Calculated properties

We ran LAK ΔSCF on r2SCAN geometries on an O atom (neighbours In at 1.99 Å (which has 5 O), In at 2.04 Å (6 O), In at 2.11 Å (6 O)) in amorphous mixed oxide of indium, gallium and zinc in the atomic proportions 5:1:3 (pristine, quenched model 4) (remark: not checked against measurements; a learned potential made the glass) and found that its core-level O 1s binding-energy shift (relative to its element's mean in the defect-free film) is -0.25 eV. We ran r2SCAN ΔSCF on r2SCAN+rVV10 geometries on an O atom (in C4H10AlO4; bonded to 2 O) of the adsorbed product of the step O-AlMe(OiPr)* + O3 → O-Al(OiPr)(OOOMe)* (earlier: AlMe2(OiPr) monomer binds at O-H and loses Me as CH4) on hydroxylated α-cristobalite SiO$_{2}$(101) (single silanols, 4.9 OH/nm²) (θ = 0.61 nm⁻²) (remark: not checked against measurements; the product may have lower forms; less sure, as electrons probably drifted into a level that the hole pulls down) and found that its core-level O 1s binding-energy shift (relative to O bonded to 2 O in gaseous O3) is -6.63 eV and its final-state (screening) part of the O 1s shift (relative to O bonded to 2 O in gaseous O3) is -2.17 eV. When an O atom (in C5H7O; bonded to C, and to Si of the surface) of reacted acetylacetone (enol) (split into C5H7O (on Si) and OH (on Si)) on bare Si(100), with buckled dimers (p(2×2)) (coverage 0.85 per nm²) is calculated with HSE06 ΔSCF on r2SCAN+rVV10 geometries (remark: not checked against measurements; other products may be lower; less sure, as electrons probably drifted into a level that the hole pulls down), the core-level O 1s binding-energy shift (relative to O bonded to C in gaseous Hacac) is 0.68 eV. When an O atom (neighbours Ga at 1.84 Å (which has 4 O), Ga at 1.96 Å (5 O), In at 2.11 Å (5 O); 2.43 Å from the defect) at an O vacancy (charge +2; the missing O was bonded to 1 In, 1 Ga and 1 Zn; nearest metals In at 2.5 Å, Zn at 2.7 Å, Ga at 2.8 Å, Zn at 3.0 Å and In at 3.1 Å) in amorphous InGaZnO4 of low density (5.24 g/cm³) is calculated with HSE06 ΔSCF on r2SCAN geometries (remark: not checked against measurements; a learned potential made the glass; without the cell's charged background, about 0.2 eV higher per unit of positive charge), the core-level O 1s binding-energy shift (relative to its element's mean in the defect-free film) is 0.89 eV. When a random atom in amorphous Ga-Zn mixed oxide with a molar Ga-to-Zn ratio of 1:2 (defect-free) is calculated with HSE06 ΔSCF on r2SCAN geometries (remark: not checked against measurements; a learned potential made the glass), the core-level O 1s binding-energy shift (relative to its element's mean in the defect-free film, highest of 16 sites) is 0.57 eV, the scatter (1σ) of the core-level O 1s binding-energy shift (over 16 sites) is 0.40 eV, the core-level O 1s binding-energy shift (relative to its element's mean in the defect-free film, mean over the 3 sites where it's bonded to 2 Ga and 2 Zn) is 0.23 eV, the core-level O 1s binding-energy shift (relative to its element's mean in the defect-free film, mean over the 4 sites where it's bonded to 1 Ga and 2 Zn) is -0.48 eV, the core-level O 1s binding-energy shift (relative to its element's mean in the defect-free film, mean over the 5 sites where it's bonded to 1 Ga and 3 Zn) is 0.33 eV and the core-level Zn 2p binding-energy shift (relative to its element's mean in the defect-free film, mean over 4 sites) is 0.12 eV. When an O atom (bonded to 3 Hf at 2.02 to 2.18 Å; 2.5 Å from the defect's centre; 3.2 Å into the monoclinic HfO2 from the interface) at an O vacancy (charge 0; 1.8 Å into the monoclinic HfO2 from the interface) in a stack of monoclinic HfO$_{2}$(001) film on an amorphous SiO$_{2}$ substrate is calculated with r2SCAN ΔSCF on HSE06 geometries (remark: atoms' shifts narrowly missed their lab check; one small model of the interface), the core-level O 1s binding-energy shift (relative to the same atom without the defect) is 0.09 eV. When an O atom (neighbours Ga at 1.80 Å (which has 4 O), In at 2.05 Å (6 O), In at 2.26 Å (5 O)) in amorphous mixed oxide of indium, gallium and zinc in the atomic proportions 1:2:1 (pristine, quenched model 4) is calculated with LAK ΔSCF on r2SCAN geometries (remark: not checked against measurements; a learned potential made the glass), the core-level O 1s binding-energy shift (relative to its element's mean in the defect-free film) is -0.41 eV. We ran HSE06 ΔSCF on r2SCAN geometries on the point defect Sb$_{Zr}$ in monoclinic zirconium dioxide (charge +1, atom: O with 3 Zr at 2.10 to 2.18 Å and 1 Sb at 2.62 Å, 2.6 Å from the defect) (remark: such values missed their lab check) and found that its core-level O 1s binding-energy shift (relative to the same site in the perfect crystal) is -0.31 eV and its core-level O 1s binding-energy shift (relative to the mean over O's sites in the perfect crystal) is -0.06 eV. We ran HSE06 ΔSCF on r2SCAN geometries on an O atom (neighbours Ga at 1.95 Å (which has 4 O), Zn at 2.09 Å (4 O), In at 2.13 Å (5 O), In at 2.28 Å (6 O); 2.47 Å from the defect) at an O vacancy (charge +2; the missing O was bonded to 3 In; nearest metals In at 2.2 Å, In at 2.9 Å, In at 3.0 Å, Zn at 3.1 Å and Ga at 3.6 Å) in amorphous mixed oxide of indium, gallium and zinc in the atomic proportions 2:1:2 (remark: not checked against measurements; a learned potential made the glass; without the cell's charged background, about 0.2 eV higher per unit of positive charge) and found that its core-level O 1s binding-energy shift (relative to its element's mean in the defect-free film) is 0.64 eV. When an O atom (bonded to 1 Si at 1.63 Å and 2 Al at 1.87 to 1.88 Å; 2.5 Å from the defect's centre; 1.1 Å into the amorphous Al2O3 from the interface) at an O vacancy with added F (charge +1; 0.3 Å into the amorphous Al2O3 from the interface) in a stack of amorphous Al2O3 on amorphous SiO2 is calculated with HSE06 ΔSCF (remark: atoms' shifts narrowly missed their lab check; one small model of the interface; includes a wider rearrangement of the stack), the core-level O 1s binding-energy shift (relative to the mean line inside the amorphous Al2O3 without the defect) is 1.96 eV. We ran r2SCAN ΔSCF on r2SCAN+rVV10 geometries on an O atom (bonded to 2 H, and to Al of the surface; donating an H bond to O) of intact adsorbed H2O on amorphous Al$_{2}$O$_{3}$ with 7.2 OH groups/nm² (θ = 0.90 nm⁻²) (remark: not checked against measurements; one small patch, and a learned potential made the glass; the surface is metastable, as it has a lower form) and found that its core-level O 1s binding-energy shift (relative to O bonded to 2 H in gaseous H2O) is -1.67 eV, its initial-state part of the O 1s shift (relative to O bonded to 2 H in gaseous H2O) is 0.44 eV and its final-state (screening) part of the O 1s shift (relative to O bonded to 2 H in gaseous H2O) is -2.11 eV. We ran HSE06 ΔSCF on r2SCAN geometries on an O atom (neighbours Zn at 1.95 Å (which has 4 O), Zn at 2.02 Å (3 O), In at 2.08 Å (6 O), Zn at 2.09 Å (5 O); 2.64 Å from the defect) at an O vacancy holding two H (charge 0; as two H on metals; the missing O was bonded to 1 Ga and 3 Zn; nearest metals Ga at 1.8 Å, Zn at 2.0 Å, Zn at 2.2 Å, Zn at 2.2 Å and Ga at 3.0 Å) in amorphous mixed oxide of indium, gallium and zinc in the atomic proportions 1:3:2 (remark: not checked against measurements; a learned potential made the glass) and found that its core-level O 1s binding-energy shift (relative to its element's mean in the defect-free film) is -0.37 eV. When an O atom (bonded to 3 Al at 1.75 to 1.98 Å; 2.6 Å from the defect's centre; 5.8 Å into the amorphous Al2O3 from the interface) at an O vacancy (charge 0; 4.5 Å into the amorphous Al2O3 from the interface) in a stack of Al$_{2}$O$_{3}$/cation-terminated In$_{0.5}$Ga$_{0.5}$As(001) is calculated with HSE06 ΔSCF (remark: atoms' shifts narrowly missed their lab check; one small model of the interface; the alloy is an ordered stand-in), the core-level O 1s binding-energy shift (relative to the mean line inside the amorphous Al2O3 without the defect) is -0.43 eV. When an O atom (bonded to 3 Al at 1.73 to 1.93 Å; 2.2 Å from the defect's centre; 2.3 Å into the amorphous Al2O3 from the interface) at an O vacancy (charge +2; 0.4 Å into the amorphous Al2O3 from the interface) in a stack of non-crystalline Al$_{2}$O$_{3}$ layer over a non-crystalline InGaZnO$_{4}$ underlayer is calculated with r2SCAN ΔSCF on HSE06 geometries (remark: atoms' shifts narrowly missed their lab check; one small model of the interface; includes a wider rearrangement of the stack; atoms move off their sites; the band offset between the layers probably has the wrong sign), the core-level O 1s binding-energy shift (relative to the mean line inside the amorphous InGaZnO4 without the defect) is 1.19 eV. When an O atom (neighbours Zn at 1.96 Å (which has 4 O), Zn at 1.99 Å (5 O), Zn at 2.07 Å (4 O), In at 2.18 Å (5 O)) in amorphous In-Ga-Zn oxide (In:Ga:Zn = 5:1:6) (defect-free, quenched sample 4) is calculated with LAK ΔSCF on r2SCAN geometries (remark: not checked against measurements; a learned potential made the glass), the core-level O 1s binding-energy shift (relative to its element's mean in the defect-free film) is -0.05 eV. When an O atom (in CHO2; bonded to H and C) of reacted HCOOH (split into CHO2 (on Rh) and H (on Rh)) on adsorbate-free Rh(111) (θ = 1.01 nm⁻²) is calculated with PBEsol ΔSCF on r2SCAN+rVV10 geometries (remark: not checked against measurements; other products may be lower), the core-level O 1s binding-energy shift (relative to O bonded to H and C in gaseous HCOOH, after adding the adsorbate-free surface's work function) is -2.68 eV. When an O atom (neighbours Ga at 1.82 Å (which has 4 O), Zn at 1.90 Å (5 O), Zn at 2.03 Å (4 O), Zn at 2.22 Å (5 O)) in amorphous mixed oxide of indium, gallium and zinc in the atomic proportions 1:1:2 (pristine, quenched model 4) is calculated with HSE06 ΔSCF on r2SCAN geometries (remark: not checked against measurements; a learned potential made the glass), the core-level O 1s binding-energy shift (relative to its element's mean in the defect-free film) is -0.51 eV. We ran r2SCAN ΔSCF on an O atom (of a hydroxyl; neighbours Zn at 1.97 Å (which has 4 O), In at 2.14 Å (5 O); H at 0.970 Å; 0.97 Å from the defect) at interstitial H (charge +1; as a hydroxyl; nearest metals Zn at 2.5 Å, Zn at 2.5 Å, In at 2.7 Å, Ga at 2.9 Å and Zn at 3.0 Å) in amorphous mixed oxide of indium, gallium and zinc in the atomic proportions 1:3:6 (remark: a learned potential made the glass; the structure isn't a minimum in HSE06; without the cell's charged background, about 0.2 eV higher per unit of positive charge) and found that its core-level O 1s binding-energy shift (relative to its element's mean in the defect-free film) is 1.22 eV. When an O atom (bonded to 2 Si at 1.66 to 1.87 Å with an angle of 118°; 2.8 Å from the defect's centre; 1.3 Å into the amorphous SiO2 from the Si/SiO2 interface at the channel's upper face) at a Si dangling bond (backed by three Si) (charge -1; 0.5 Å into the Si from the Si/SiO2 interface at the channel's upper face) in a stack of HfO2/nitrided SiO2 on Si(001) is calculated with HSE06 ΔSCF (remark: atoms' shifts narrowly missed their lab check; one small model of the interface), the core-level O 1s binding-energy shift (relative to the same atom without the defect) is -1.91 eV. We ran r2SCAN ΔSCF on an O atom (neighbours Zn at 1.96 Å (which has 4 O), In at 2.16 Å (5 O), In at 2.31 Å (5 O), In at 2.38 Å (6 O); 2.37 Å from the defect) at an O vacancy (charge +2; the missing O was bonded to 4 In; nearest metals In at 2.0 Å, In at 2.1 Å, In at 2.3 Å, In at 2.6 Å and In at 3.4 Å) in amorphous In-Zn mixed oxide with a molar In-to-Zn ratio of 2:1 (remark: not checked against measurements; a learned potential made the glass; without the cell's charged background, about 0.2 eV higher per unit of positive charge) and found that its core-level O 1s binding-energy shift (relative to its element's mean in the defect-free film) is 0.04 eV. We ran r2SCAN ΔSCF on HSE06 geometries on an O atom (bonded to 2 Si at 1.66 to 1.68 Å with an angle of 120°; 1.5 Å from the defect's centre; 0.3 Å into the Si from the interface) at a Si vacancy (charge 0; 1.0 Å into the Si from the interface) in a stack of SiO$_{2}$/Si(110) stack (remark: atoms' shifts narrowly missed their lab check; one small model of the interface; atoms move off their sites; includes this model's interface dipole) and found that its core-level O 1s binding-energy shift (relative to the mean line inside the amorphous SiO2 without the defect) is -0.88 eV. We ran PBEsol ΔSCF on r2SCAN+rVV10 geometries on an O atom (in CH3O3S; bonded to S, and to 2 Mo of the surface) of reacted MeSO3H (split into CH3O3S (on Mo) and H (on O)) on Mo(110) surface with a 1/2 ML (2×1) oxygen overlayer in threefold sites (θ = 0.89 nm⁻²) (remark: not checked against measurements; other products may be lower) and found that its core-level O 1s binding-energy shift (relative to O bonded to S in gaseous MeSO3H, after adding the adsorbate-free surface's work function) is -0.70 eV. We ran r2SCAN ΔSCF on Sn on Hf's site next to interstitial O in monoclinic HfO2 (P21/c) (charge 0, on the O site with 3 Hf at 2.04 to 2.14 Å, atom: O with 1 O at 1.49 Å and 3 Hf at 2.17 to 2.88 Å, part of the defect) (remark: such values missed their lab check) and found that its core-level O 1s binding-energy shift (relative to the mean over O's sites in the perfect crystal) is 1.88 eV, its initial-state part of the O 1s shift (relative to the mean over O's sites in the perfect crystal) is 1.88 eV and its final-state (screening) part of the O 1s shift (relative to the mean over O's sites in the perfect crystal) is 0.00 eV. We ran HSE06 ΔSCF on r2SCAN geometries on an O atom (neighbours Ga at 1.83 Å (which has 4 O), In at 2.19 Å (5 O), In at 2.21 Å (6 O), In at 2.58 Å (6 O)) in amorphous mixed oxide of indium, gallium and zinc in the atomic proportions 2:1:1 (pristine, quenched model 5) (remark: not checked against measurements; a learned potential made the glass) and found that its core-level O 1s binding-energy shift (relative to its element's mean in the defect-free film) is -0.05 eV.